Computed values

[r2SCAN+D3(BJ)-ATM] monoclinic Ti3Si5C8 [Pm, No. 6], neutral Ti vacancy (site 1 of 3), vs. pure elements, 32 atoms/cell: energy of formation = 4.02 eV
[rVV10] orthorhombic niobium tungsten rhenium selenide (NbW2ReSe8) [Imm2, No. 44], neutral Re-on-W antisite, vs. pure elements, 24 atoms/cell: energy of formation = 1.31 eV
[LDA] monoclinic NbW3S7Se [Cm, No. 8], neutral S interstitial, vs. pure elements, 24 atoms/cell (remark: doubtful: it includes the strain energy of another functional's geometry): energy of formation = 1.76 eV
[MACE-MPA-0 (machine-learned potential)] cubic intermetallic TaPtAl [F-43m, No. 216], neutral Al vacancy, vs. pure elements, 24 atoms/cell: energy of formation = 3.01 eV
[PBEsol] rhombohedral intermetallic Ta2CrFe3 [R-3m, No. 166], neutral Fe-on-Cr antisite, vs. pure elements, 24 atoms/cell: energy of formation = -0.05 eV
[r2SCAN] orthorhombic lead cadmium tin sulfide (Pb2CdSnS4) [Pmm2, No. 25], neutral S vacancy (site 2 of 4), vs. pure elements, 32 atoms/cell: energy of formation = 2.60 eV
[MS-PBEl] hexagonal Ti4C2SbP [P-6m2, No. 187], neutral Sb-on-P antisite, vs. pure elements, 32 atoms/cell (remark: doubtful: it includes the strain energy of another functional's geometry): energy of formation = 2.15 eV
[AM05] orthorhombic intermetallic Ta7W5 [Cmmm, No. 65], neutral Ta-on-W antisite (next to 8 Ta), 24-atom cell, W-rich growth conditions (remark: doubtful: it includes the strain energy of another functional's geometry): energy of formation = 0.33 eV
[HSE06] La2AgCu3As4 [P-4m2], neutral Cu vacancy (4-fold site), 30-atom cell, from the pure elements (remark: doubtful: it includes the strain energy of another functional's geometry): energy of formation = 0.07 eV
[PBEsol] Mo2Ir3Co3 [Pm], neutral Ir-on-Co antisite (site 1 of 3), 32-atom cell, from the pure elements: energy of formation = -0.31 eV
[LDA] orthorhombic magnesium zinc oxide (MgZn2O3) [Pmn2_1, No. 31], neutral Zn-on-Mg antisite, vs. pure elements, 48 atoms/cell (remark: doubtful: it includes the strain energy of another functional's geometry): energy of formation = 2.12 eV
[SevenNet-0 (machine-learned potential)] tetragonal intermetallic ScRuPtSn [I-4m2, No. 119], neutral Ru-on-Sc antisite, vs. pure elements, 32 atoms/cell: energy of formation = 3.31 eV
[MACE-MPA-0 (machine-learned potential)] cubic ytterbium arsenide (Yb4As3) [I-43d, No. 220], neutral H at an interstitial site, 28-atom cell, Yb-rich growth conditions: energy of formation = 0.84 eV
[PBEsol] monoclinic Pb3Sn3SeTe5 [P2/m, No. 10], neutral Sn vacancy (next to 1 Se and 5 Te), vs. pure elements, 24 atoms/cell: energy of formation = 1.10 eV
[BLYP] tetragonal intermetallic HfPd9Bi2 [P4/mmm, No. 123], neutral N at an interstitial site, vs. pure elements, 24 atoms/cell (remark: doubtful: it includes the strain energy of another functional's geometry): energy of formation = 2.05 eV
[MACE-MPA-0 (machine-learned potential)] indium arsenide (InAs), neutral In vacancy, 32-atom cell, As-rich growth conditions: energy of formation = 1.35 eV
[r2SCAN-L] trigonal intermetallic Y2Rh3PdIn2 [P3m1, No. 156], neutral Pd interstitial, vs. pure elements, 32 atoms/cell (remark: doubtful: it includes the strain energy of another functional's geometry): energy of formation = -0.58 eV
[PET-OMat-S (machine-learned potential)] trigonal vanadium palladium silver sulfide (V2PdAgS4) [P-3m1, No. 164], neutral Pd-on-S antisite (next to 1 Ag and 3 V), vs. pure elements, 32 atoms/cell: energy of formation = 2.86 eV
[PBEsol] GaB2NAs2 [P3m1], neutral B-on-Ga antisite, 54-atom cell, from the pure elements: energy of formation = 1.63 eV
[PBEsol] rhombohedral lanthanum tin bismuth telluride (La8SnBi3Te4) [R-3m, No. 166], neutral Te vacancy (site 2 of 2), vs. pure elements, 32 atoms/cell: energy of formation = 4.21 eV
[PET-MAD-S 1.6 (machine-learned potential)] tetragonal intermetallic Mg2Au4AgZn [P4/mmm, No. 123], neutral Ag-on-Au antisite, vs. pure elements, 32 atoms/cell: energy of formation = 0.45 eV
[r2SCAN] Ag3Cu4 [P1], neutral Cu vacancy (next to 5 Ag and 7 Cu), 35-atom cell, Cu-rich: energy of formation = 0.85 eV
[vdW-DF-cx] monoclinic niobium titanium molybdenum sulfide (NbTi2Mo2S10) [Cm, No. 8], neutral Ti vacancy (site 2 of 2), vs. pure elements, 30 atoms/cell (remark: doubtful: it includes the strain energy of another functional's geometry): energy of formation = 5.88 eV
[MACE-MPA-0 (machine-learned potential)] TiSiO4 [F-43m], neutral Si vacancy, 24-atom cell, from the pure elements: energy of formation = 15.85 eV
[PET-OMAD-S+D3(BJ) (machine-learned potential)] Zn4S3Se [Cm], neutral Se vacancy (site 1 of 2), 32-atom cell, from the pure elements: energy of formation = 3.17 eV
[HSE06] tetragonal Cd4OF6 [P4_2/nmc, No. 137], neutral Cd vacancy, vs. pure elements, 44 atoms/cell (remark: doubtful: it includes the strain energy of another functional's geometry): energy of formation = 6.87 eV
[optPBE-vdW] MoPd2 [I4/mmm], neutral O interstitial, 27-atom cell, Pd-rich (remark: doubtful: it includes the strain energy of another functional's geometry): energy of formation = -0.39 eV
[MACE-MPA-0 (machine-learned potential)] cubic lithium barium ruthenium oxide (LiBa4Ru3O12) [Im-3m, No. 229], neutral O vacancy (next to 1 Li and 1 Ru), vs. pure elements, 40 atoms/cell (remark: not the ground state): energy of formation = 2.06 eV
[MACE-MPA-0 (machine-learned potential)] Sc2GaAl3N6 [P3m1], neutral N vacancy (site 3 of 6), 48-atom cell, from the pure elements: energy of formation = 3.05 eV
[r2SCAN] monoclinic ordered Sn0.375Ge0.625Se0.25Te0.75 [Cm, No. 8], neutral Se-on-Sn antisite (site 1 of 3), vs. pure elements, 48 atoms/cell: energy of formation = 1.32 eV
[r2SCAN] hexagonal lanthanum lead selenide (La5Pb3Se) [P6_3/mcm, No. 193], neutral C at an interstitial site, vs. pure elements, 36 atoms/cell: energy of formation = 1.26 eV
[r2SCAN] triclinic ordered In0.125Ga0.375Al0.5N [P1, No. 1], neutral Al-on-Ga antisite (site 2 of 3), vs. pure elements, 32 atoms/cell: energy of formation = -1.98 eV